First-principles data

* Al2In3P3Sb2 [R3m, rhombohedral]: PET-OMat-S (machine-learned potential) (remark: without LO-TO splitting) highest-frequency Γ mode without LO–TO splitting 405 cm⁻¹
* AlGaHf [P4/nmm, tetragonal]: HSE06 mean density of states in a window of roughly ±0.2 eV centred on EF 0.334 states/eV per atom
* VCrIr3Fe3 [P-6m2]: MACE-MPA-0 (machine-learned potential) C44 76.11 GPa, Voigt-Reuss-Hill Poisson ratio ν_VRH 0.255, longitudinal wave velocity of the polycrystalline aggregate 4.887 km s⁻¹, isotropic aggregate VS 2.801 km s⁻¹, θD from elastic constants 394.7 K
* In2PbBr6 [R3]: LDA frequency of the lowest Γ-point optical mode (negative values denote imaginary frequencies) 29.83 cm⁻¹
* Pb3HfTi2O9 [P4mm]: r²SCAN electron effective mass 0.90 m_e
* AgC2N3 [Pnma], -1% uniaxial strain along [001]: GGA-PBEsol (remark: without LO-TO splitting) highest-frequency Γ mode without LO–TO splitting 2336 cm⁻¹
* VH [Cccm]: LDA formation energy per atom -0.40 eV atom⁻¹
* C5V6 [C2/m, monoclinic], on the lattice of Nb6C5: GGA-PBEsol mean density of states in a window of roughly ±0.4 eV centred on EF 0.632 states/eV per atom
* RhIr4Al5 [P4/mmm]: PET-OMat-S (machine-learned potential) C44 122.7 GPa, Voigt-Reuss-Hill Poisson ratio ν_VRH 0.299, longitudinal wave velocity of the polycrystalline aggregate 5.396 km s⁻¹, isotropic aggregate VS 2.891 km s⁻¹, θD from elastic constants 402.2 K
* chalcopyrite Ga0.5Al0.5P: rSCAN formation energy per atom -0.64 eV atom⁻¹
* LaRu2Ge2 [I4/mmm]: optB88-vdW mean atomic volume 19.4 Å³ per atom
* InSb2ScTe6 [Imm2, orthorhombic]: optB86b-vdW (remark: doubtful) mean density of states in a window of roughly ±0.2 eV centred on EF 0.380 states/eV per atom